Formula  Symmetry  Case  Theory  Energy of formation [eV]
Ca3IrO6  P2_1/c  neutral O-site vacancy, in the oxygen-rich limit, 4e position at fractional coordinates 0.4, 0.22, 0.07  DFT (r2SCAN)  3.34